Simulation summary

At the DFT-PBEsol level, tetragonal ZrNbP (I4/mmm) shows a B0 of 179 GPa.

According to PET-OMat-S (machine-learned potential), hexagonal SrZnSn (P6_3/mmc) has a B0 of 35 GPa.

At the MACE-MPA-0 (machine-learned potential) level, tetragonal CuMg2AlTe4 (I-42m) shows a B0 of 43 GPa.

At the DFT-PBEsol level, tetragonal MgHg4STe4 (I-4m2) shows a B0 of 43 GPa.

At the PET-MAD-S 1.6 (machine-learned potential) level, tetragonal Ru2CuZn (P4mm) shows a B0 of 181 GPa.

At the SevenNet-l3i5 (machine-learned potential) level, orthorhombic Hf2TiAlC4 (Pmmm) shows a B0 of 205 GPa.

At the MACE-MPA-0 (machine-learned potential) level, ScGaAu2O6 (P2/m) shows a B0 of 117 GPa.

According to PET-MAD-S 1.6+D3(BJ) (machine-learned potential), monoclinic In2Ga2STe2Se (Pm) has a B0 of 27 GPa.

At the DFT (r2SCAN) level, BaSrZnAs2 (Cmc21) shows a B0 of 43 GPa.

According to DFT-PBEsol, tetragonal K2N3Br (P4/mbm) has a B0 of 20 GPa.

According to hybrid DFT (HSE06), tetragonal ZrAlGa2 (P4/mmm) has a B0 of 103 GPa.

According to DFT (r2SCAN), monoclinic Cu3In2GaTe6 (Cm) has a B0 of 49 GPa.

At the DFT-PBEsol level, monoclinic Cu2HfTe3 (P2_1/m) shows a B0 of 38 GPa.

According to SOGGA, SrCa3Au2Sb2 (P-4m2) has a B0 of 49 GPa.

According to HSE06+D3(BJ), trigonal K2ThI6 (P-31m) has a B0 of 10 GPa.

At the PET-OMat-S+D3(BJ) (machine-learned potential) level, Y3H3I2ClBr3 (Cm) shows a B0 of 29 GPa.

At the EAM (force field) level, Ti2ZrMo2 (R-3m) shows a B0 of 150 GPa.

At the PET-OMat-S (machine-learned potential) level, tetragonal In2AlNAs2 (I-4m2) shows a B0 of 70 GPa.

According to DFT (r2SCAN), orthorhombic NaGaSeTe (I2_12_12_1) has a B0 of 26 GPa.

At the DFT-PBEsol level, rhombohedral La3Au3BiSbPH3 (R3) shows a B0 of 80 GPa.

According to hybrid DFT (HSE06), orthorhombic AuInPd2 (Pmm2) has a B0 of 130 GPa.

According to DFT-PBEsol, cubic KBaTa2O6 (Fm-3m) has a B0 of 201 GPa.

At the MACE-MPA-0 (machine-learned potential) level, orthorhombic Si4GeSn3 (Amm2) shows a B0 of 61 GPa.

At the DFT-PBEsol level, tetragonal RbNaMg2Bi2 (P4mm) shows a B0 of 18 GPa.

At the hybrid DFT (HSE06) level, cubic LaAu3B (Pm-3m) shows a B0 of 119 GPa.

According to PET-MAD-S 1.6 (machine-learned potential), KMgPCl6 (P312) has a B0 of 20 GPa.

At the DFT-PBEsol level, rhombohedral RbRhO2 (R-3m) shows a B0 of 128 GPa.

According to DFT-PBEsol, trigonal SrMgCu2Hg2 (P-3m1) has a B0 of 59 GPa.

At the DFT-PBEsol level, BeCdSSe (R3m) shows a B0 of 63 GPa.

At the DFT-PBEsol level, trigonal ReFePd (P3m1) (remark: not the ground state; doubtful) shows a B0 of 284 GPa.

According to SG4, trigonal Pb3Sn3S2Se4 (P-3m1) has a B0 of 58 GPa.

According to DFT-PBEsol, Y2AuO2 (I4/mmm) has a B0 of 94 GPa.